wurtzite GaN (P6$_3$mc, #186), pair made of a Mn-on-Ga substitution and a N interstitial ($\mathrm{Mn_{Ga}}$–$\mathrm{N_{i}}$), charge -1, spin 2, about Cs symmetry, nucleus: Ga with 4 N at 1.92 to 1.96 Å, 3.19 Å from the atom with the most spin, mean of 2 alike; DD-PBE0 on HSE06 geometries (remark: the isotropic part lacks core polarization); isotropic ⁶⁹Ga hyperfine coupling a: 12.3 MHz; axial ⁶⁹Ga hyperfine coupling b (A∥ = a + 2b): 0.78 MHz
beta-Ga$_2$O$_3$, pair made of a Cl-on-O substitution and a Zn-on-Ga substitution (ClO–ZnGa), charge +1, spin 1/2, on the Ga site with 4 O at a mean 1.84 Å and the O site with 3 Ga at a mean 1.91 Å, about C1 symmetry, nucleus: Ga with 4 O at 1.82 to 1.88 Å, 3.12 Å from the atom with the most spin; HSE06 (remark: the isotropic part lacks core polarization); isotropic ⁶⁹Ga hyperfine coupling a: -32.4 MHz; axial ⁶⁹Ga hyperfine coupling b (A∥ = a + 2b): 0.71 MHz